Simulation summary

Compound  Symmetry  System  Functional  Remark  Result
hexagonal La<sub>2</sub>O<sub>3</sub>  P-3m1  nearest-neighbor Ge<sub>La</sub>–Al<sub>La</sub> pair, most favourable atomic arrangement for each defect charge  HSE06  its two charges lie on unlike sites or axes; not checked against measurements  transition level above valence band (-1/-3) 4.47 eV
beta-Si<sub>3</sub>N<sub>4</sub>  -  nearest-neighbor v<sub>N</sub>–C<sub>N</sub> pair, on N bonded to 3 Si at 1.73 Å on average and N bonded to 3 Si at 1.74 Å on average, magnetization 1 μB per cell at charge -1 and 0 μB per cell at charge -2, not the lowest-energy form at charge -2  HSE06  the pair isn't bound at some charges  transition level above valence band (-1/-2) 3.87 eV; transition level below conduction band (-1/-2) 1.90 eV
YAG (Y<sub>3</sub>Al<sub>5</sub>O<sub>12</sub>)  Ia-3d  Cr<sub>Y</sub> defect  DD-RSH-CAM  less sure for a partly filled d or f shell; the host's gap may be too wide; this method missed its lab check  transition level above valence band (+2/0) 1.65 eV; transition level below conduction band (+2/0) 6.43 eV; transition level above valence band (0/-1) 4.73 eV; transition level below conduction band (0/-1) 3.35 eV
Zn_i in a-Si:H ([H] = 10 at.%)  -  averaged over the lowest-energy site in each cell  PBEsol on r²SCAN geometries  not checked against measurements; a learned potential made the glass; charge or spin leaves the guest in some cells; a charge between them is left out, as it didn't stay on the guest  transition level above valence band (+2/0) 0.09 eV
α-quartz SiO2  P3221  interstitial B, net spin 0 μB at charge +3 and 1 μB at charge +2  r2SCAN  one charge is never the lowest (negative U); an unsure charge correction; this method missed its lab check  transition level above valence band (+3/+2) 2.49 eV; transition level below conduction band (+3/+2) 4.11 eV
rhombohedral Bi<sub>3</sub>SbTe<sub>6</sub>  R-3m  Ta<sub>i</sub> defect, atomically ordered alloy  G₀W₀@r²SCAN + r²SCAN+rVV10 relaxation energies  a charge may not be stable; a lower state may be missing; spin-orbit coupling matters here, and is left out; less sure for a partly filled d or f shell; not converged with the cell's size; not checked against measurements  transition level above valence band (+3/+2) 0.47 eV
monoclinic Ga<sub>2</sub>O<sub>3</sub>  -  nearest-neighbor v<sub>Ga</sub>–S<sub>O</sub> pair, Ga site with 4 O neighbours at a mean 1.84 Å and O site with 3 Ga neighbours at a mean 1.87 Å, magnetic moment 1 μ_B at q = +2 and 0 μ_B at q = +1, metastable configuration at q = +1  r2SCAN  it has rearranged away from the named sites; one charge is never the lowest (negative U); the same atoms are lower as another defect; this method missed its lab check  transition level above valence band (+2/+1) 2.10 eV; transition level below conduction band (+2/+1) 0.93 eV
α-Al<sub>2</sub>O<sub>3</sub>  -  nearest-neighbor Cu<sub>i</sub>–Ca<sub>Al</sub> pair, most favourable atomic arrangement for each defect charge  DD-r²SCAN  not checked against measurements  transition level above valence band (+1/0) 4.45 eV; pressure coefficient of the transition level's height above the valence band (+1/0) -9 meV/GPa; pressure coefficient of the transition level's depth below the conduction band (+1/0) 59 meV/GPa
monoclinic HfO<sub>2</sub>  -  nearest-neighbor v<sub>O</sub>–Sr<sub>Hf</sub> pair, at the O site with 3 Hf neighbors (average distance 2.08 Å), spin moment 1 μB in the -1 charge state and 0 μB in the -2 charge state  r2SCAN  this method missed its lab check  transition level above valence band (-1/-2) 4.20 eV; transition level below conduction band (-1/-2) 0.39 eV
anatase TiO2  I41/amd  Sn on Ti's site, net spin 1 μB at charge +1 and 0 μB at charge 0  HISS  the host itself traps this carrier about as well; this method missed its lab check  transition level above valence band (+1/0) 1.15 eV; transition level below conduction band (+1/0) 3.32 eV
excess Pt atom in non-crystalline Si<sub>2</sub>N<sub>2</sub>O  -  averaged over the lowest-energy site in each cell  r²SCAN+rVV10 on r²SCAN geometries  not checked against measurements; a learned potential made the glass; the guest binds to a flaw of the glass in some cells; charge or spin leaves the guest in some cells; inside a band  transition level above valence band (+3/+2) -1.41 eV
InGaZnO4  P2/m  N on O's site next to Sn on Ga's site, with its cations ordered, on the O site with 2 Ga + 2 Zn neighbours at a mean 2.03 Å, net spin 1 μB at charge +1 and 0 μB at charge 0, in a metastable form at charge 0  DD-r²SCAN  -  transition level above valence band (+1/0) 2.06 eV; transition level below conduction band (+1/0) 2.02 eV